Task: estimate the r2SCANh result for MoBa₃O₆ [P2₁/c].
Answer: ΔH_f -2.8 eV atom⁻¹

Task: estimate the HSE06 result for AlCd₂AgS₄ [I4̄2m].
Answer: calculated VBM–CBM gap 2.5 eV

Task: estimate the HSE06 result for Ca₂Ag₂Bi₂Ge₂O₂H₂S₇ [P2₁/m].
Answer: calculated VBM–CBM gap 1.4 eV

Task: estimate the r²SCAN result for AlPd₃ [I4/mmm].
Answer: incompressibility 181 GPa

Q: What does r2SCAN+rVV10 give for ScNa₃F₆ [Ia3̄]?
A: The ΔH_f is -3.5 eV atom⁻¹.

Task: estimate the r²SCAN result for Ti₃BO [P2₁/c].
Answer: calculated density 4.93 g cm⁻³, energy relative to competing phases 11 meV per atom, cohesive energy (E_coh) 6.17 eV atom⁻¹ and Fermi-level density of states 0.54 per eV per atom

Q: What does PBEsol give for PdNi₅Ta₂ [P4/mmm]?
A: The ΔH_f is -0.4 eV atom⁻¹.

Task: estimate the HSE06 result for Zn₃LaN₃ [P6₃/mmc] (elements: metals).
Answer: ΔE for the lowest-energy site swap of two unlike atoms 1.06 eV

Q: What does r2SCAN+rVV10, without spin-orbit coupling, averaged at 300 K, over all directions give for WAc₆O₁₂ [R3̄]?
A: The average hole effective mass is 5.76 m_e.

Task: estimate the derived from r2SCAN, and from the RPA on the lowest face (on RPBE's orbitals, with r2SCAN's relaxation) result for GaAuMg [F4̄3m].
Answer: shear modulus–atomic spacing product normalised to the RPA surface energy γ_RPA 6.3

Task: estimate the r²SCAN result for B2 CuPd.
Answer: elastic shear modulus 49.9 GPa and tensile modulus 137 GPa

Task: estimate the SCAN result for W2Be3Si [P63/mmc].
Answer: cell volume per atom 11 Å³ per atom

Task: estimate the r2SCAN+U result for CoLi₂O₃ [C2/m] (element: O).
Answer: O vacancy formation energy E_vac at the surface 1.42 eV

Q: What does r²SCAN give for HfAl₂O₅(201) surface [Pbam]?
A: The γ_surf is 1.5 J/m^2.

Task: estimate the r²SCAN result for the (112) surface of Mg2NiRhAs2 [Pmn21] (no spin).
Answer: γ_surf 0.9 J/m^2

Task: estimate the r2SCAN+rVV10 result for NOF [P2₁2₁2₁].
Answer: calculated VBM–CBM gap 3.5 eV

Task: estimate the DD-RSH-CAM result for Ba₂PO₄Br [Pbcm].
Answer: bandgap calculated with the DD-RSH-CAM functional 7.52 eV

Q: What does r²SCAN give for ZrHf₂Ge₃(230) surface [Pnma]?
A: The work function φ is 4.2 eV.

Q: What does r²SCAN give for LiAlMo2N4 [Pnnm]?
A: The magnetic moment is 0.0 Bohr magnetons per atom.

Task: estimate the r²SCAN result for Hf₃CdB₄Bi [P3m1].
Answer: calculated density 11.31 g cm⁻³, cohesive energy (E_coh) 5.92 eV atom⁻¹ and Fermi-level density of states 0.45 per eV per atom

Task: estimate the r2SCAN+U+rVV10 result for FeBi₃O₇ [P2₁].
Answer: incompressibility 112 GPa

Q: What does r²SCAN give for Ca₆Zr₇TcB₁₄O₄₂(123̄2) surface [R3̄] (on: cation)?
A: The CO adsorption energy at a metal or metalloid cation site is -2.04 eV, the H₂O adsorption energy at a metal or metalloid cation site is -0.93 eV and the E_ads(CO) − E_ads(H₂O) on a metal or metalloid ion is -1.12 eV.

Q: What does r²SCAN give for GaSc₄N₃ [P6₃/mmc]?
A: The magnetic moment is 0.0 Bohr magnetons per atom.

Q: What does r²SCAN give for AgIn₅Hf₂B₈O₂₄(0001) surface [R3̄] (remark: may be polar)?
A: The γ_surf is 1.1 J/m^2.